{"formula": "Nb6PtAl", "sg": "Pm-3", "xc": "r²SCAN", "d(log moment)/d(log volume)": -0.68, "bulk modulus B [GPa]": 192}
{"formula": "LaGeBi", "sg": "Cmcm", "xc": "r²SCAN+rVV10", "single-crystal elastic constant C11 [GPa]": 122, "single-crystal elastic constant C12 [GPa]": 39.4, "single-crystal elastic constant C13 [GPa]": 56.5, "single-crystal elastic constant C22 [GPa]": 92.7, "single-crystal elastic constant C23 [GPa]": 30.7, "single-crystal elastic constant C33 [GPa]": 123}
{"formula": "Hf4NbRh3", "sg": "Pmmm", "xc": "r²SCAN", "ε″ (interband, 0.5 eV)": 74, "ε″ (interband, 0.75 eV)": 54, "ε″ (interband, 1 eV)": 48, "ε″ (interband, 1.25 eV)": 35, "ε″ (interband, 1.5 eV)": 28, "ε″ (interband, 2 eV)": 19}
{"formula": "Eu2Ni12P7", "sg": "P-6, #174", "xc": "r²SCAN", "single-crystal elastic constant C11 [GPa]": 278, "single-crystal elastic constant C12 [GPa]": 124, "single-crystal elastic constant C13 [GPa]": 113, "single-crystal elastic constant C33 [GPa]": 247, "single-crystal elastic constant C44 [GPa]": 60.8}
{"formula": "Cd3O2Cl2", "sg": "P2_1/c, #14", "xc": "r²SCAN", "formation energy [eV atom⁻¹]": -1.3}
{"formula": "PdPtTe4", "sg": "P2/m, #10", "xc": "r²SCAN+rVV10", "single-crystal elastic constant C11 [GPa]": 61.6, "single-crystal elastic constant C12 [GPa]": 36.4, "single-crystal elastic constant C13 [GPa]": 36.1, "single-crystal elastic constant C22 [GPa]": 146, "single-crystal elastic constant C23 [GPa]": 45.7, "single-crystal elastic constant C33 [GPa]": 140}
{"formula": "Tl2MnF5", "sg": "P4/mmm, #123", "xc": "r²SCAN+U", "E(VB) − E(VB−1) in the spin channel of the valence-band maximum [eV]": 0.92}
{"formula": "MnHfSnO6", "sg": "P42nm", "xc": "r²SCAN+U", "electron density-of-states effective mass [mₑ]": 1.3, "effective density of states in the conduction band at 300 K [cm^-3]": 3.8e+19, "energy difference from the first conduction band to the next with the same spin [eV]": 0.03, "m_h [mₑ]": 1.9, "valence-band density-of-states effective mass [mₑ]": 1.8, "effective density of states for holes at T = 300 K [cm^-3]": 6.1e+19}